First-principles data

Within vdW-DF-cx, Mg2Rh2P [P4/mbm] (remark: doubtful: it includes the strain energy of another functional's geometry) is found to have a ΔHf of -0.58 eV atom⁻¹.
Within PET-MAD-S 1.6 (machine-learned potential), TaAl [I4_1/amd] is found to have a ΔHf of -0.28 eV atom⁻¹. In the lab, TaAl (phase not stated) shows a formation enthalpy of -19.2 kcal/mol (298 K).
LiCuAl2Se4 [I-42m] was studied in OFR2, where its ΔHf equals -0.89 eV atom⁻¹.
MoCoAl5 [P4/mmm] was studied in DFT-HSE06, where its ΔHf equals -0.23 eV atom⁻¹.
AsTeBr [P6_3mc] was studied in rMS-RPBEl (remark: doubtful: it includes the strain energy of another functional's geometry), where its ΔHf equals -0.17 eV atom⁻¹.
LaIn2AuO6 [P-1] was studied in DFT-HSE06, where its ΔHf equals -1.63 eV atom⁻¹.
Pt3In2S2 [R-3m] was studied in DFT-PBEsol, where its ΔHf equals -0.42 eV atom⁻¹.
Within DFT (LDA), Cu2ZnSnS2Se2 [C2] is found to have a ΔHf of -0.46 eV atom⁻¹.
Within DFT (LDA), SrY3Si4 [Cm] is found to have a ΔHf of -0.77 eV atom⁻¹.
Within DFT-PBEsol, K3LuBr6 [R3] is found to have a ΔHf of -1.92 eV atom⁻¹.
Within AM05, Sc3Cu2Zn [P4/mmm] is found to have a ΔHf of -0.28 eV atom⁻¹.
ScNi4In [F-43m] was studied in SCAN, where its ΔHf equals -0.43 eV atom⁻¹.
Within PET-OMat-S (machine-learned potential), Ce2Zn2Al4SiGe [Amm2] is found to have a ΔHf of -0.40 eV atom⁻¹.
Within DFT-HSE06, MgCd2Zn2O5 [R3m] is found to have a ΔHf of -1.51 eV atom⁻¹.
SrAgZn [P4/nmm] was studied in DFT-HSE06 (remark: doubtful: it includes the strain energy of another functional's geometry), where its ΔHf equals -0.20 eV atom⁻¹.
Cu2CaGeSe4 [I-42m] was studied in DFT-r2SCAN, where its ΔHf equals -0.73 eV atom⁻¹.